First-principles data

LDA gives neutral interstitial hydrogen in Sn3Cu2AuNi6 (I4/mmm, No. 139) (24-atom simulation cell) an electronic density of states near the Fermi level (within about 0.4 eV) of 0.517 states/eV per atom. AM05 predicts that tin on the silicon site in Ir2Si (Pnma, No. 62) (1 out of 8) has an electronic density of states near the Fermi level (within about 0.4 eV) of 0.513 states/eV per atom. optPBE-vdW predicts that platinum on the arsenic site in enargite (Cu3AsS4) (1 out of 4) has an electronic density of states near the Fermi level (within about 0.4 eV) of 0.338 states/eV per atom. PBEsol gives Ir2Ca3B (C2/c, No. 15) an electronic density of states near the Fermi level (within about 0.4 eV) of 0.454 states/eV per atom.